Simulation summary

crystal, system, theory, remark, core-level Hf 4f7/2 binding-energy shift (relative to the substrate's own line) [eV]
bare (-111) surface of monoclinic HfO2, "surface Hf atom (bonded to 6 O, and to F of the adsorbate; 1.1 Å below the adsorbate-free surface's top heavy atom; one of 3 alike) beside reacted TaF5 (split into F4Ta (on Hf and O) and F (on Hf)), coverage 0.76 × 10¹⁴ cm⁻²", PBEsol ΔSCF on r2SCAN+rVV10 geometries, "its lab check passed, but had no case like this; other products may be lower; less sure for a transition metal in a compound", 0.06